Relaxed structures from a DFT study of the reaction TiCl4 → TiCl3* + Cl* (dissociative adsorption) on bare monoclinic HfO2(-111)

They can include metastable forms, forms that only their symmetry keeps from distorting, and reference structures, such as a clean host or a free molecule. Many lattices were held, and may come from another functional. Learned potentials proposed many of the starting structures, and made any amorphous part.

A slab (4 Cl, 36 Hf, 72 O and 1 Ti atoms), relaxed in r2SCAN+rVV10 with the first 36 atoms held:
113
Lattice="11.8704 0 0 -4.9449 11.0328 0 0 0 25" pbc="T T F"
O 7.925 3.174 6
O 2.319 6.852 6
O -3.286 10.529 6
O 10.59 0.415 6.448
O 4.985 4.093 6.448
O -0.62 7.771 6.448
O 4.385 0.5 6.553
O -1.22 4.177 6.553
O 5.045 7.855 6.553
O 8.164 0.628 6.949
Hf 9.442 2.306 6.904
O 2.559 4.306 6.949
Hf 3.837 5.984 6.904
O -3.046 7.983 6.949
Hf -1.768 9.662 6.904
O 1.771 1.988 7.136
O 8.036 5.665 7.136
O 2.431 9.343 7.136
Hf 3.791 2.556 7.16
Hf -1.815 6.234 7.16
Hf 4.451 9.911 7.16
Hf 6.25 0.095 7.445
Hf 0.579 0.316 7.425
Hf 0.645 3.773 7.445
Hf 6.844 3.994 7.425
Hf 6.91 7.45 7.445
Hf 1.239 7.671 7.425
O 5.826 2.099 7.943
O 0.221 5.776 7.943
O 6.486 9.454 7.943
O -0.571 2.208 8.154
O 5.695 5.886 8.154
O 0.089 9.564 8.154
O 8.513 3.061 8.492
O 2.908 6.738 8.492
O -2.697 10.416 8.492
O 3.74 2.908 9.125
O -1.863 6.573 9.125
O 4.393 10.25 9.133
O 6.639 0.185 9.499
O 1.033 3.863 9.5
O 7.294 7.535 9.5
O 0.227 0.267 9.729
O 6.493 3.949 9.739
O 0.891 7.622 9.725
Hf 5.489 2.03 10.047
Hf -0.117 5.699 10.025
Hf 6.143 9.39 10.027
O 4.212 0.428 10.167
O -1.393 4.107 10.19
O 4.877 7.784 10.196
Hf -0.281 2.252 10.277
Hf 5.968 5.933 10.303
Hf 0.38 9.609 10.264
Hf 8.536 3.496 10.477
Hf 2.931 7.225 10.488
Hf -2.671 10.901 10.496
O 9.65 1.669 10.564
O 4.041 5.36 10.602
O -1.563 9.034 10.567
Hf 2.778 3.744 10.746
Hf -2.826 7.461 10.716
Hf 8.361 0.093 10.761
O 1.754 1.841 11.04
O 8.05 5.504 11.02
O 2.418 9.202 11.04
O 7.231 1.925 11.286
O 1.627 5.612 11.272
O -3.992 9.276 11.268
O 4.464 2.835 11.628
O -1.084 6.571 11.622
O 5.17 10.236 11.643
O -0.25 2.751 12.283
O 6.058 6.448 12.333
O 0.4 10.113 12.263
O 8.853 3.579 12.612
O 3.26 7.291 12.619
O -2.384 10.907 12.598
O 8.016 0.04 12.842
O 2.42 3.678 12.845
O -3.174 7.351 12.798
Hf 7.799 5.377 13.138
Hf 1.413 1.774 13.328
O 6.423 3.855 13.326
Hf 2.007 5.689 13.303
Hf 2.056 9.187 13.325
Hf -3.601 9.341 13.322
Hf 7.611 2.043 13.417
O 0.23 0.086 13.6
Hf 4.451 3.23 13.632
Hf -1.113 6.93 13.588
O 0.9 7.486 13.561
Hf 5.142 10.598 13.606
O 5.702 1.5 13.834
Hf -1.167 3.471 13.902
O 0.125 5.17 13.87
Hf 4.968 7.216 13.876
O 6.387 8.766 13.924
Hf -0.541 10.856 13.858
O 9.587 1.55 14.113
O 3.925 5.313 14.079
O -2.3 5.396 14.236
O -1.731 8.951 14.197
O 3.254 1.639 14.284
O 3.927 9.065 14.271
O 0.354 2.591 14.774
O 6.747 6.09 14.847
O 0.975 9.969 14.761
Cl 7.935 3.329 15.843
Ti 6.331 5.23 16.31
Cl 4.763 3.532 16.381
Cl 4.669 6.935 16.556
Cl 7.503 5.808 18.063

A slab (4 Cl, 36 Hf, 72 O and 1 Ti atoms), relaxed in r2SCAN+rVV10 with the first 36 atoms held:
113
Lattice="11.8704 0 0 -4.9449 11.0328 0 0 0 25" pbc="T T F"
O 7.925 3.174 6
O 2.319 6.852 6
O -3.286 10.529 6
O 10.59 0.415 6.448
O 4.985 4.093 6.448
O -0.62 7.771 6.448
O 4.385 0.5 6.553
O -1.22 4.177 6.553
O 5.045 7.855 6.553
O 8.164 0.628 6.949
Hf 9.442 2.306 6.904
O 2.559 4.306 6.949
Hf 3.837 5.984 6.904
O -3.046 7.983 6.949
Hf -1.768 9.662 6.904
O 1.771 1.988 7.136
O 8.036 5.665 7.136
O 2.431 9.343 7.136
Hf 3.791 2.556 7.16
Hf -1.815 6.234 7.16
Hf 4.451 9.911 7.16
Hf 6.25 0.095 7.445
Hf 0.579 0.316 7.425
Hf 0.645 3.773 7.445
Hf 6.844 3.994 7.425
Hf 6.91 7.45 7.445
Hf 1.239 7.671 7.425
O 5.826 2.099 7.943
O 0.221 5.776 7.943
O 6.486 9.454 7.943
O -0.571 2.208 8.154
O 5.695 5.886 8.154
O 0.089 9.564 8.154
O 8.513 3.061 8.492
O 2.908 6.738 8.492
O -2.697 10.416 8.492
O 3.732 2.904 9.14
O -1.86 6.573 9.119
O 4.394 10.254 9.129
O 6.639 0.194 9.5
O 1.036 3.856 9.504
O 7.293 7.531 9.493
O 0.232 0.273 9.727
O 6.498 3.947 9.732
O 0.882 7.613 9.734
Hf 5.481 2.035 10.045
Hf -0.1 5.691 10.039
Hf 6.143 9.383 10.018
O 4.215 0.434 10.18
O -1.395 4.1 10.185
O 4.876 7.783 10.211
Hf -0.282 2.253 10.276
Hf 5.957 5.934 10.282
Hf 0.389 9.604 10.272
Hf 8.537 3.497 10.472
Hf 2.912 7.206 10.5
Hf -2.669 10.905 10.496
O 9.641 1.674 10.572
O 4.037 5.358 10.56
O -1.554 9.029 10.579
Hf -2.82 7.457 10.694
Hf 8.355 0.085 10.756
Hf 2.77 3.77 10.784
O 8.04 5.505 11.021
O 2.43 9.197 11.027
O 1.755 1.844 11.063
O 7.222 1.936 11.31
O 1.631 5.595 11.293
O -3.987 9.275 11.256
O -1.145 6.509 11.608
O 5.181 10.249 11.614
O 4.522 2.903 11.651
O -0.26 2.763 12.283
O 6.051 6.388 12.326
O 0.43 10.134 12.256
O 8.759 3.599 12.627
O 3.264 7.274 12.609
O -2.377 10.903 12.587
O 8.015 0.008 12.837
O -3.179 7.347 12.794
O 2.393 3.674 12.889
Hf 7.791 5.447 13.131
Hf 1.403 1.774 13.331
O 0.825 7.506 13.296
Hf 2.065 9.148 13.343
Hf -3.592 9.342 13.31
Hf 7.665 1.985 13.428
Hf 2.032 5.717 13.436
O 0.255 0.072 13.637
Hf -1.117 6.929 13.564
Hf 5.172 10.572 13.569
Hf 4.424 3.174 13.654
O 5.718 1.481 13.788
O 6.395 8.729 13.846
Hf -0.529 10.831 13.842
Hf -1.161 3.485 13.902
O 6.54 3.866 13.902
O 0.097 5.195 13.891
O 4.097 5.204 13.877
Hf 4.935 7.184 13.857
O 9.637 1.528 14.02
O -1.724 8.94 14.178
O 3.973 9.084 14.243
O 3.24 1.607 14.291
O -2.361 5.391 14.271
O 0.337 2.601 14.779
O 0.966 9.932 14.762
O 6.594 6.154 14.922
Cl 2.689 6.837 15.649
Ti 6.53 4.622 15.833
Cl 8.176 2.931 16.009
Cl 4.615 3.525 16.356
Cl 7.053 5.387 17.843

A slab (4 Cl, 36 Hf, 72 O and 1 Ti atoms), relaxed in r2SCAN+rVV10 with the first 36 atoms held:
113
Lattice="11.8704 0 0 -4.9449 11.0328 0 0 0 25" pbc="T T F"
O 7.925 3.174 6
O 2.319 6.852 6
O -3.286 10.529 6
O 10.59 0.415 6.448
O 4.985 4.093 6.448
O -0.62 7.771 6.448
O 4.385 0.5 6.553
O -1.22 4.177 6.553
O 5.045 7.855 6.553
O 8.164 0.628 6.949
Hf 9.442 2.306 6.904
O 2.559 4.306 6.949
Hf 3.837 5.984 6.904
O -3.046 7.983 6.949
Hf -1.768 9.662 6.904
O 1.771 1.988 7.136
O 8.036 5.665 7.136
O 2.431 9.343 7.136
Hf 3.791 2.556 7.16
Hf -1.815 6.234 7.16
Hf 4.451 9.911 7.16
Hf 6.25 0.095 7.445
Hf 0.579 0.316 7.425
Hf 0.645 3.773 7.445
Hf 6.844 3.994 7.425
Hf 6.91 7.45 7.445
Hf 1.239 7.671 7.425
O 5.826 2.099 7.943
O 0.221 5.776 7.943
O 6.486 9.454 7.943
O -0.571 2.208 8.154
O 5.695 5.886 8.154
O 0.089 9.564 8.154
O 8.513 3.061 8.492
O 2.908 6.738 8.492
O -2.697 10.416 8.492
O 3.733 2.895 9.133
O -1.865 6.586 9.126
O 4.402 10.25 9.126
O 6.634 0.18 9.5
O 1.034 3.862 9.499
O 7.298 7.54 9.5
O 0.231 0.267 9.725
O 6.492 3.944 9.729
O 0.887 7.626 9.739
Hf 5.483 2.035 10.027
Hf -0.116 5.708 10.047
Hf 6.148 9.376 10.025
O 4.216 0.429 10.197
O -1.393 4.106 10.168
O 4.873 7.784 10.19
Hf -0.281 2.254 10.264
Hf 5.984 5.93 10.278
Hf 0.362 9.61 10.303
Hf 8.539 3.545 10.497
Hf 2.931 7.173 10.477
Hf -2.674 10.903 10.488
O 9.647 1.678 10.568
O 4.045 5.346 10.564
O -1.564 9.037 10.603
Hf 8.384 0.106 10.716
Hf -2.827 7.422 10.746
Hf 2.756 3.771 10.761
O 1.758 1.847 11.04
O 8.019 5.518 11.04
O 2.445 9.181 11.02
O 7.218 1.92 11.268
O 1.626 5.602 11.285
O -3.978 9.289 11.273
O 4.51 2.881 11.643
O -1.141 6.513 11.628
O 5.181 10.248 11.623
O -0.261 2.757 12.264
O 6.016 6.428 12.284
O 0.452 10.125 12.333
O 8.826 3.551 12.599
O 3.248 7.256 12.611
O -2.345 10.968 12.619
O 2.41 3.717 12.842
O -3.185 7.356 12.845
O 3.092 11.028 12.798
Hf 2.194 9.054 13.137
Hf 1.395 1.833 13.326
Hf 7.61 1.986 13.323
Hf 7.678 5.451 13.33
O 0.819 7.532 13.326
Hf -3.598 9.366 13.304
Hf 2.007 5.721 13.418
O 0.24 0.132 13.559
Hf 4.482 3.242 13.606
O 6.496 3.763 13.606
Hf -1.154 6.908 13.632
Hf 5.152 10.607 13.588
O 0.096 5.177 13.832
O 5.726 1.41 13.923
Hf -1.203 3.501 13.858
Hf 5.097 7.148 13.903
O 6.39 8.849 13.873
Hf -0.637 10.893 13.875
O 3.983 5.227 14.111
O -1.68 8.99 14.081
O 9.476 1.595 14.201
O 3.966 9.073 14.235
O 3.267 1.71 14.273
O -2.351 5.316 14.285
O 0.313 2.614 14.761
O 6.618 6.269 14.775
O 1.14 9.768 14.845
Cl 2.334 7.004 15.84
Ti 0.726 8.911 16.308
Cl -0.835 7.206 16.382
Cl -0.938 10.605 16.56
Cl 1.921 9.502 18.04

A slab (4 Cl, 36 Hf, 72 O and 1 Ti atoms), relaxed in r2SCAN+rVV10 with the first 36 atoms held:
113
Lattice="11.8704 0 0 -4.9449 11.0328 0 0 0 25" pbc="T T F"
O 7.925 3.174 6
O 2.319 6.852 6
O -3.286 10.529 6
O 10.59 0.415 6.448
O 4.985 4.093 6.448
O -0.62 7.771 6.448
O 4.385 0.5 6.553
O -1.22 4.177 6.553
O 5.045 7.855 6.553
O 8.164 0.628 6.949
Hf 9.442 2.306 6.904
O 2.559 4.306 6.949
Hf 3.837 5.984 6.904
O -3.046 7.983 6.949
Hf -1.768 9.662 6.904
O 1.771 1.988 7.136
O 8.036 5.665 7.136
O 2.431 9.343 7.136
Hf 3.791 2.556 7.16
Hf -1.815 6.234 7.16
Hf 4.451 9.911 7.16
Hf 6.25 0.095 7.445
Hf 0.579 0.316 7.425
Hf 0.645 3.773 7.445
Hf 6.844 3.994 7.425
Hf 6.91 7.45 7.445
Hf 1.239 7.671 7.425
O 5.826 2.099 7.943
O 0.221 5.776 7.943
O 6.486 9.454 7.943
O -0.571 2.208 8.154
O 5.695 5.886 8.154
O 0.089 9.564 8.154
O 8.513 3.061 8.492
O 2.908 6.738 8.492
O -2.697 10.416 8.492
O 3.732 2.867 9.124
O -1.869 6.577 9.131
O 4.397 10.259 9.139
O 6.637 0.173 9.511
O 1.025 3.855 9.487
O 7.295 7.544 9.503
O 0.228 0.26 9.729
O 6.495 3.94 9.729
O 0.891 7.63 9.734
Hf 5.503 2.022 10.037
Hf -0.128 5.703 10.03
Hf 6.132 9.392 10.049
O -1.396 4.114 10.195
O 4.874 7.784 10.189
O 4.228 0.422 10.258
Hf -0.28 2.246 10.264
Hf 5.985 5.921 10.264
Hf 0.363 9.608 10.308
Hf 8.531 3.53 10.506
O 4.034 5.35 10.539
Hf 2.936 7.188 10.458
Hf -2.678 10.882 10.496
O 9.655 1.683 10.573
O -1.579 9.032 10.557
Hf 2.761 3.755 10.721
Hf -2.841 7.436 10.745
Hf 8.397 0.107 10.77
O 1.761 1.827 11.038
O 8.035 5.519 11.032
O 2.439 9.19 11.035
O 7.236 1.917 11.28
O 1.606 5.589 11.257
O -3.987 9.283 11.295
O 4.504 2.925 11.593
O -1.073 6.594 11.643
O 5.173 10.241 11.672
O -0.241 2.774 12.252
O 6.021 6.404 12.266
O 0.377 9.923 12.382
O 3.192 7.204 12.549
O 8.789 3.581 12.631
O -2.349 10.914 12.642
O 2.428 3.693 12.804
O -3.17 7.355 12.834
O 3.077 11.017 12.863
Hf 2.178 9.019 13.15
Hf 1.37 1.804 13.322
Hf 7.689 5.442 13.321
Hf 1.997 5.671 13.321
Hf 7.596 2.004 13.401
Hf -3.612 9.34 13.352
O 0.222 0.109 13.584
O 5.607 1.388 13.59
Hf 4.452 3.216 13.561
O 6.446 3.778 13.562
Hf -1.126 6.91 13.618
O 0.92 7.494 13.731
Hf 5.12 10.575 13.699
Hf -1.207 3.483 13.846
O 0.092 5.172 13.804
Hf 5.098 7.103 13.873
O 6.389 8.824 13.922
Hf -0.653 10.882 13.891
O 9.57 1.619 14.066
O 3.872 5.287 14.192
O 3.946 8.899 14.165
O -1.707 8.953 14.233
O 3.229 1.712 14.252
O -2.323 5.367 14.302
O 0.323 2.628 14.753
O 6.617 6.239 14.765
O 1.386 10.027 14.863
Cl 7.114 2.05 16.095
Ti 1.807 10.733 16.386
Cl 4.175 10.651 16.407
Cl 4.384 0.204 16.524
Cl 1.649 9.291 18.048

A slab (4 Cl, 36 Hf, 72 O and 1 Ti atoms), relaxed in r2SCAN+rVV10 with the first 36 atoms held:
113
Lattice="11.8704 0 0 -4.9449 11.0328 0 0 0 25" pbc="T T F"
O 7.924 3.174 6
O 2.319 6.852 6
O -3.286 10.529 6
O 10.59 0.416 6.448
O 4.985 4.093 6.448
O -0.62 7.771 6.448
O 4.385 0.5 6.553
O -1.22 4.177 6.553
O 5.045 7.855 6.553
O 8.164 0.628 6.949
Hf 9.442 2.306 6.904
O 2.559 4.306 6.949
Hf 3.837 5.984 6.904
O -3.046 7.983 6.949
Hf -1.768 9.662 6.904
O 1.771 1.988 7.136
O 8.036 5.665 7.136
O 2.431 9.343 7.136
Hf 3.79 2.556 7.16
Hf -1.815 6.234 7.16
Hf 4.451 9.911 7.16
Hf 6.25 0.095 7.445
Hf 0.579 0.316 7.425
Hf 0.645 3.773 7.445
Hf 6.844 3.994 7.425
Hf 6.91 7.45 7.445
Hf 1.239 7.671 7.425
O 5.826 2.098 7.943
O 0.221 5.776 7.943
O 6.486 9.454 7.943
O -0.571 2.208 8.154
O 5.695 5.886 8.154
O 0.09 9.564 8.154
O 8.513 3.06 8.492
O 2.908 6.738 8.492
O -2.697 10.416 8.492
O 3.737 2.894 9.133
O -1.867 6.6 9.127
O 4.41 10.277 9.125
O 6.633 0.189 9.497
O 1.042 3.863 9.497
O 7.296 7.543 9.5
O 0.224 0.266 9.737
O 6.501 3.948 9.731
O 0.882 7.621 9.731
Hf 5.485 2.026 10.021
Hf -0.12 5.71 10.031
O -1.393 4.11 10.134
Hf 6.148 9.382 10.058
O 4.207 0.429 10.206
O 4.872 7.775 10.161
Hf -0.267 2.256 10.277
Hf 5.985 5.929 10.268
Hf 0.348 9.62 10.264
Hf 8.549 3.562 10.489
Hf 2.941 7.171 10.464
Hf -2.7 10.88 10.51
O 9.668 1.687 10.615
O 4.046 5.343 10.568
O -1.561 9.035 10.587
Hf 8.408 0.106 10.723
Hf 2.757 3.756 10.763
Hf -2.855 7.461 10.761
O 8.031 5.541 11.036
O 2.417 9.196 10.971
O 1.777 1.832 11.051
O 7.232 1.92 11.268
O 1.631 5.602 11.287
O -3.989 9.286 11.296
O 4.53 2.888 11.63
O -1.146 6.513 11.619
O 5.091 10.156 11.649
O -0.185 2.886 12.238
O 6.044 6.433 12.277
O 0.438 10.134 12.327
O 8.826 3.622 12.58
O 3.285 7.289 12.577
O -2.334 10.91 12.642
O 2.432 3.709 12.849
O 3.11 11.02 12.844
O -3.182 7.414 12.877
Hf 2.138 9.067 13.038
O 0.119 0.187 13.227
Hf 7.617 2.016 13.302
Hf 7.731 5.466 13.307
O 0.874 7.529 13.306
Hf 1.403 1.81 13.352
Hf 2.048 5.717 13.383
Hf -3.61 9.406 13.469
Hf 4.514 3.234 13.587
O 6.523 3.781 13.613
Hf -1.102 6.92 13.57
Hf 5.144 10.669 13.654
Hf -1.172 3.535 13.831
O 5.746 1.404 13.908
O 0.164 5.22 13.922
Hf 5.131 7.101 13.897
O 6.295 8.906 13.914
Hf -0.651 10.852 13.871
O 9.532 1.697 14.069
O 4.009 5.241 14.09
O -1.473 8.898 14.065
O 3.321 1.714 14.229
O -2.304 5.361 14.287
O 3.773 8.947 14.399
O 0.3 2.589 14.751
O 6.654 6.272 14.767
O 1.33 9.865 14.916
Cl -3.139 10.576 15.644
Cl 2.379 6.944 15.981
Ti 2.636 9.317 15.966
Cl 4.425 10.834 16.322
Cl 1.917 9.542 18.052
